First-principles data

Nb5Pd4Au (P4/mmm), (101) surface, 11.1 Å film by r²SCAN → E_vac − EF 4.20 eV
BaUTe4 (C2/m), (100) surface, 12.3 Å film by r²SCAN → E_vac − EF 4.35 eV
Zn3Ni4Mn2 (C2/m), (110)-oriented surface, film thickness 9.9 Å by LDA → E_vac − EF 3.98 eV
Mg4In3Ga2, (110) film, about 8 Å thick (on the ordered crystal's own axes) by MS1 → E_vac − EF 3.94 eV
NbHf3CN2 (Imm2), (010)-oriented surface, film thickness 4.5 Å by GAM → E_vac − EF 2.91 eV
LaCrSe3 (Pnma), (010) surface, 3.9 Å film by SOGGA → E_vac − EF 4.76 eV
Pt2GeBi (Pbcm), (010) surface, 7.3 Å film by HSE → E_vac − EF 4.48 eV
Ga2Ca3Ge4 (C2/m), (010)-oriented surface, film thickness 8.2 Å by HISS (remark: doubtful: the cells may differ in a second way, such as a distortion that only some of them made, so their differences needn't come from the stated change) → E_vac − EF 3.53 eV
Ni5Pt2Fe2, (100)-oriented slab, thickness ≈ 12 Å, indices referred to the ordered cell, Pd substituted for the outermost Ni by LDA → E_vac − EF 5.47 eV
NiPt2Fe, (100)-oriented slab, slab thickness of about 9 Å by GGA-PBEsol → E_vac − EF 5.08 eV
Al4CuIr3 (P4/mmm), (110)-oriented surface, film thickness 10.5 Å by r²SCAN → E_vac − EF 5.04 eV
PdTiGe (P63mc), (11-20)-oriented surface, film thickness 8.4 Å by WC → E_vac − EF 4.23 eV